First-principles data

formula & symmetry & method & formation enthalpy [eV per atom] \\
\hline
MgHgZn3S5 & R3m & PET-MAD-S 1.6 (machine-learned potential) & -0.97 \\
PbSi & F-43m & DFT-PBE & 0.45 \\